Calculated properties

the gold(100)/rhombohedral copper aluminum oxide (01-12) interface was studied in r²SCAN+rVV10, where its shortest distance across the interface equals 2.78 Å and its interface dipole potential equals 0.726 eV. the indium(110)/indium monoselenide (0001) (P63/mmc) interface was studied in r²SCAN+rVV10, where its shortest distance across the interface equals 3.55 Å and its interface dipole potential equals -0.272 eV. I4/mmm TiGa3(112) on R3c BiAlO3(11-20) was studied in r²SCAN+rVV10, where its shortest distance across the interface equals 1.86 Å and its interface dipole potential equals -0.120 eV. Within r²SCAN+rVV10, the sodium(110)/Cu2SiSe3(010) interface is found to have a shortest distance across the interface of 2.87 Å and an interface dipole potential of -1.30 eV. Within r²SCAN+rVV10, the vanadium(110)/copper cadmium germanium sulfide (010) interface is found to have a shortest distance across the interface of 2.27 Å and an interface dipole potential of 0.543 eV. Within r²SCAN+rVV10, Fm-3m Ag(100) on I4/mmm OsAl2(001) is found to have a shortest distance across the interface of 2.52 Å and an interface dipole potential of 1.07 eV. the copper(100)/YCuS2(100) interface, coincidence cell 2 was studied in r²SCAN+rVV10, where its shortest distance across the interface equals 2.29 Å and its interface dipole potential equals 0.388 eV. Fm-3m Ca(110) on F-43m ZnSe(110) was studied in r²SCAN+rVV10, where its shortest distance across the interface equals 2.84 Å and its interface dipole potential equals -1.39 eV. the molybdenum disilicide (001)/barium orthovanadate (01-12) interface was studied in r²SCAN+rVV10, where its shortest distance across the interface equals 1.72 Å and its interface dipole potential equals 1.92 eV. Within r²SCAN+rVV10, the zinc(10-10)/copper antimony disulfide (001) interface is found to have a shortest distance across the interface of 2.36 Å and an interface dipole potential of 0.219 eV. I4/mcm Hf2Ge(101) on F-43m GaP(110) was studied in r²SCAN+rVV10, where its shortest distance across the interface equals 2.43 Å and its interface dipole potential equals -1.14 eV. Fm-3m Ag(111) on P63/mmc MoTe2(0001) was studied in r²SCAN+rVV10, where its shortest distance across the interface equals 2.85 Å and its interface dipole potential equals 0.199 eV.